[DFT-r2SCAN] barium vanadium sulfide (BaVS3) (Cmc21), (110) slab, film 5.7 angstroms in thickness (remark: doubtful: this method may have relaxed the cell to another structure than the given one): electron affinity = 3.1 eV